Calculations on ScRbS2 in P63/mmc with r2SCAN+D3(BJ)+SOC yield a formation energy of -2.11 eV per atom.

Calculations on Pd3Ni4 in I4/mmm with PET-OMat-S (machine-learned potential) yield a formation energy of 0.02 eV per atom.